First-principles data

Ag2SrCdCl6 in R3 was studied in MS1, where its conduction-band effective mass equals 0.39 mₑ.

Cu2HgSnS3Te in Cm was studied in HSE06 (remark: doubtful), where its calculated electronic band gap equals 0.62 eV.